Calculations on Tl3SeF (R3c) with r2SCAN meta-GGA yield an E$_{form}$ of -0.95 eV/atom.
Calculations on BaAl$_2$Se$_4$ (Cccm) with r2SCAN meta-GGA yield a computed electronic band gap of 3.56 eV.
Calculations on Rb$_2$LiGaBr$_6$ (Fm$\bar{3}$m) with r2SCAN+rVV10 yield an E$_{form}$ of -1.51 eV/atom.
Calculations on Hg$_2$GeF$_6$ (P$\bar{1}$) with r2SCAN+rVV10 yield a magnetic moment of 0.00 μ_B/atom.